DFT results

amorphous gallium-zinc oxide (5:1 Ga:Zn), O atom (bonded to 2 Ga and 1 Zn; 3.92 Å from the defect) at an O vacancy (charge +2; the missing O was bonded to 3 Ga; nearest metals Ga at 2.2 Å, Ga at 2.5 Å, Ga at 2.6 Å, Ga at 3.1 Å and Zn at 3.1 Å) / DFT-r2SCAN (remark: not checked against measurements; a learned potential made the glass; without the cell's charged background, about 0.2 eV higher per unit of positive charge; with the core hole its sign may differ) / initial-state ΔBE(O 1s) vs. the O mean in the defect-free film: -0.46 eV / O 1s binding energy shift without final-state effects, relative to the same atom in the absence of the defect: -0.03 eV
a-In–Ga–Zn–O with cation ratio In:Ga:Zn = 3:1:1, O atom (neighbours Ga at 1.88 Å (which has 4 O), Zn at 2.14 Å (4 O), In at 2.14 Å (5 O), In at 2.18 Å (6 O); 2.6 Å from the defect) at an O vacancy (charge 0; the missing O was bonded to 2 In and 2 Zn; nearest metals Zn at 1.4 Å, Zn at 1.5 Å, In at 2.4 Å, In at 2.6 Å and Zn at 3.6 Å) / DFT-r2SCAN (remark: not checked against measurements; a learned potential made the glass; with the core hole its sign may differ) / initial-state ΔBE(O 1s) vs. the O mean in the defect-free film: 0.47 eV / O 1s binding energy shift without final-state effects, relative to the same atom in the absence of the defect: 0.36 eV
amorphous indium-gallium oxide (2:1 In:Ga), O atom (bonded to 1 In and 2 Ga; 2.76 Å from the defect) at an O vacancy (charge +2; the missing O was bonded to 1 In and 2 Ga; nearest metals Ga at 2.1 Å, Ga at 2.2 Å, In at 2.3 Å, Ga at 3.2 Å and In at 3.5 Å) / DFT-r2SCAN (remark: not checked against measurements; a learned potential made the glass; without the cell's charged background, about 0.2 eV higher per unit of positive charge; with the core hole its sign may differ) / initial-state ΔBE(O 1s) vs. the O mean in the defect-free film: -0.10 eV / O 1s binding energy shift without final-state effects, relative to the same atom in the absence of the defect: 0.41 eV
amorphous In-Ga oxide (In:Ga = 1:5), O atom (of a hydroxyl; neighbours Ga at 1.99 Å (which has 5 O), Ga at 1.99 Å (4 O), Ga at 2.03 Å (5 O); H at 0.998 Å; 1.0 Å from the defect) at an O vacancy with two H 4.2 and 7.2 Å away (charge +2; as one H on metal and a hydroxyl; the missing O was bonded to 3 Ga; the metals nearest to the vacant site are Ga at 1.9 Å, Ga at 2.2 Å, Ga at 2.3 Å, Ga at 3.0 Å and Ga at 3.0 Å) / DFT-r2SCAN (remark: not checked against measurements; a learned potential made the glass; without the cell's charged background, about 0.2 eV higher per unit of positive charge; with the core hole its sign may differ) / initial-state ΔBE(O 1s) vs. the O mean in the defect-free film: 1.61 eV / O 1s binding energy shift without final-state effects, relative to the same atom in the absence of the defect: 1.58 eV
a-In–Ga–Zn–O with cation ratio In:Ga:Zn = 2:1:3, O atom (bonded to 3 In and 1 Zn; 2.69 Å from the defect) at interstitial H (charge -1; as H on metal; nearest metals Zn at 1.7 Å, Zn at 1.7 Å, Zn at 2.5 Å, Zn at 2.7 Å and In at 3.0 Å) / DFT-r2SCAN (remark: not checked against measurements; a learned potential made the glass; usually not the lowest form at this charge; includes a lasting rearrangement of the glass; without the cell's charged background, about 0.2 eV higher per unit of positive charge; with the core hole its sign may differ) / initial-state ΔBE(O 1s) vs. the O mean in the defect-free film: -0.25 eV / O 1s binding energy shift without final-state effects, relative to the same atom in the absence of the defect: 0.10 eV
amorphous gallium-zinc oxide (1:5 Ga:Zn), O atom (bonded to 1 Ga and 3 Zn; 3.49 Å from the defect) at an O vacancy (charge 0; the missing O was bonded to 1 Ga and 2 Zn; nearest metals Zn at 1.6 Å, Zn at 1.6 Å, Ga at 2.4 Å, Zn at 2.7 Å and Zn at 2.8 Å) / DFT-r2SCAN (remark: not checked against measurements; a learned potential made the glass; with the core hole its sign may differ) / initial-state ΔBE(O 1s) vs. the O mean in the defect-free film: 0.37 eV / O 1s binding energy shift without final-state effects, relative to the same atom in the absence of the defect: -0.20 eV
amorphous gallium-zinc oxide (1:1 Ga:Zn), O atom (bonded to 1 Ga and 3 Zn; 2.89 Å from the defect) at interstitial H (charge -1; as a hydroxyl; nearest metals Zn at 2.5 Å, Ga at 2.5 Å, Zn at 2.5 Å, Ga at 2.6 Å and Ga at 3.0 Å) / DFT-r2SCAN (remark: not checked against measurements; a learned potential made the glass; metals trap two of the electrons; includes a lasting rearrangement of the glass; without the cell's charged background, about 0.2 eV higher per unit of positive charge; with the core hole its sign may differ) / initial-state ΔBE(O 1s) vs. the O mean in the defect-free film: 0.13 eV / O 1s binding energy shift without final-state effects, relative to the same atom in the absence of the defect: -0.02 eV
amorphous indium-zinc oxide (1:3 In:Zn), O atom (bonded to 4 Zn; 3.06 Å from the defect) at an O vacancy holding one H (charge +1; as H on metal; the missing O was bonded to 1 In and 3 Zn; nearest metals In at 1.8 Å, Zn at 2.1 Å, Zn at 2.2 Å, Zn at 2.2 Å and In at 3.3 Å) / DFT-r2SCAN (remark: not checked against measurements; a learned potential made the glass; without the cell's charged background, about 0.2 eV higher per unit of positive charge; with the core hole its sign may differ) / initial-state ΔBE(O 1s) vs. the O mean in the defect-free film: 0.13 eV / O 1s binding energy shift without final-state effects, relative to the same atom in the absence of the defect: 0.05 eV